DFT results

amorphous HfO2 with 6.7 OH per nm², reaction O-H* + HfCl4 → O-HfCl3* + HCl at a full inhibitor layer of trimethoxy(propyl)silane (bound by Si(nPr)(OMe)3 + H* → SiC5H13O2* + CH4O; 2.5 per nm²), less one molecule per cell,, 1.19 nm² cell / r2SCAN+rVV10 (remark: one patch of a glass that a learned potential made) / qB(reacting H, TS) from Bader charge analysis: 0.56 e / qB(reacting Hf, TS) from Bader charge analysis: 2.55 e / qB(reacting Cl, TS) from Bader charge analysis: -0.68 e
w-aluminum nitride, H at an interstitial site, charge +1 / GGA-PBEsol (remark: rough, as an atom is too loosely held to be harmonic) / smallest eigenvalue of the on-site force-constant matrix of H: 0.7 eV/Å² / on-site force constant of H along the intermediate principal axis: 0.7 eV/Å² / on-site force constant of H along the stiffest direction: 42.4 eV/Å²
ZrO2 in the polar orthorhombic Pca2_1 structure with Al replacing 6.25% and Ce replacing 3.12% of the cations, charge-balanced by vacancies on 1.56% of the O sites, stress-free, one quasi-random Zr29Al2CeO63 cell / r²SCAN (remark: not checked against measurements) / one third of the trace of the optical dielectric tensor: 5.00
Cu2O(100) with 5.6 bridging OH per nm² (a model of copper's native oxide), reaction MoOF4 → MoOF3* + F*, 1.43 nm² cell / rev-vdW-DF2//r2SCAN+rVV10 (remark: not checked against measurements) / reaction energy to the adsorbed products, relative to the separated reactants: -0.41 eV
amorphous In-Ga-Zn oxide (In:Ga:Zn = 2:1:1), Ga atom (bonded to 5 O; 2.47 Å from the defect) at interstitial H (charge -1; as a hydroxyl; nearest metals Ga at 2.5 Å, Ga at 2.6 Å, In at 2.7 Å, In at 2.7 Å and In at 2.8 Å) / HSE06 on r2SCAN geometries (remark: such values missed their lab check; a learned potential made the glass; metals trap two of the electrons, and in HSE06 such forms are almost never as stable as charge +1; includes a lasting rearrangement of the glass) / ⁷¹Ga C_Q: 20.2 MHz
zincblende aluminum arsenide, H at an interstitial site, charge -1, C2v symmetry, local vibrational mode: the 3rd highest of 4, a bend or wag of H across its bonds to Al and Al / r²SCAN (remark: the cell may be too small) / Δω_harm (H→D at the defect): -228.6 cm⁻¹ / harmonic H/D frequency ratio with the defect's H replaced by D: 1.399
interstitial N at the Σ3 (112)[1-10] symmetric tilt grain boundary in CsCl-type NiAl, one solute atom per 0.80 nm² / r²SCAN (remark: not checked against measurements) / segregation energy of the most favorable segregation site, with respect to an interstitial site in bulk NiAl (negative for binding): -0.69 eV
V_O in an m-HfO2(010) stack with W(110) electrodes on both sides and 5.6 excess O/nm², 1.8 Å from the electrode's outer plane at interface 1, at a site bonded to 2 Hf + 2 W, 9.4×10¹³ per cm² / HSE (remark: one site in one model) / electrons donated by the defect to the electrode (Bader): 1.17
gas-phase reaction As(SMe)3 → As(SMe)2 + SMe / CCSD(T)//PBE0-D3(BJ) (remark: not checked against measurements) / BDE at 298 K: 236.5 kJ/mol
amorphous Ga-Zn oxide (Ga:Zn = 1:5), O atom (bonded to 4 Zn; 3.14 Å from the defect) at interstitial H (charge -1; as a hydroxyl; nearest metals Ga at 2.4 Å, Zn at 2.5 Å, Zn at 2.5 Å, Zn at 2.6 Å and Zn at 3.0 Å) / r²SCAN (remark: such values missed their lab check; a learned potential made the glass; it may ionize in a larger cell; metals trap two of the electrons, and in HSE06 such forms are almost never as stable as charge +1; includes a lasting rearrangement of the glass) / ¹⁷O NMR quadrupolar coupling parameter C_Q: 1.52 MHz / asymmetry parameter of the nuclear quadrupole interaction: 0.19
palladium in Fm-3m, No. 225, in shear on (111) along [11-2], other stresses relaxed / r²SCAN (remark: a lower, probably false magnetic state was set aside) / true shear stress at a shear strain of 1.4%: 0.37 GPa / true shear stress at a shear strain of 3.5%: 0.78 GPa / true shear stress at a shear strain of 5.2%: 0.98 GPa / true shear stress at a shear strain of 7%: 1.07 GPa / true shear stress at a shear strain of 10.5%: 1.19 GPa / true shear stress at a shear strain of 14%: 1.47 GPa
TiNi2Cu in Pmmn, with the a axis shorter than b / GGA-PBEsol (remark: not checked against measurements) / dimensionless electron–phonon coupling λel-ph: 0.215 / a-axis transport EPC constant: 0.206 / b-axis transport EPC constant: 0.213 / transport electron-phonon coupling constant λtr along c: 0.232 / logarithmic average phonon frequency ω_log: 21.2 meV
electron-impact ion-pair formation from gas-phase WOI giving WI⁺ and O⁻ / r2SCAN-D4//ωB97X-D3(BJ) (remark: not checked against measurements) / thermodynamic energy threshold E_thr at 0 K: 13.73 eV
disordered RuO2 layer on Ru(0001), with 3.8 OH per nm² (a model of ruthenium's native oxide), reaction O-H* + Hf(NMe2)4 → O-Hf(NMe2)3* + HNMe2 (Hf(NMe2)4 = tetrakis(dimethylamido)hafnium) at a full inhibitor layer of aniline (bound by aniline + OH* → C6H6N* + H2O; 3.8 per nm²), less one molecule per cell,, 1.57 nm² cell, gas at 10 Pa / transition-state theory on rev-vdW-DF2//r2SCAN+rVV10 (remark: not checked against measurements; from a constrained structure, not a true saddle; its electronic state is in doubt; one patch of a glass that a learned potential made; the top may be a constrained point on the way into the layer; with estimated vibrations) / log10 of the first-order rate constant for reaction of the adsorbed species, in s⁻¹, at 250 °C: 3.4
Rb5Cd2Tl11 in Amm2, No. 38, r2SCAN structure, axes a < c < b / r2SCAN + Boltzmann transport with a constant mean free path (remark: this method missed its lab check; may not be converged; so anisotropic that a polycrystal's value can lie far from the mean; numerically unsure, as it hardly conducts in one direction) / 1/(e·abs(mean RH)) at 295 K: 0.0712 ×10²² cm⁻³
the gas-phase reaction Al(OiPr)3 → Al(OiPr)2 + OiPr / PBE0-D3(BJ) (remark: not checked against measurements) / BDE at 298 K: 459.5 kJ/mol / entropy of reaction at 298 K and 1 bar: 213 J/(mol K)